First-principles data

At the DFT (r2SCAN) level, Au3Ag3In2 in Pmmm shows a density of states within about 0.4 eV of the Fermi level of 0.270 states/eV per atom.

At the r2SCAN+D3(BJ) level, a (10-10)-oriented Ga3PtMg3Ge2 surface in No. 189 (11.7-Å-thick slab) shows a work function of 3.79 eV.

According to HSE06+D3, the I_Br[0] defect in AlBrI2 in No. 8 (periodic cell with 36 atoms) has a mean outward shift of the defect site's first shell of neighbours of 0.034 Å and a largest shift of a host atom of 0.059 Å.

At the rVV10 level, a 2D form of germanium diiodide in No. 186 (2L) shows a hole mass (harmonic mean over directions) of 1.103 m_e.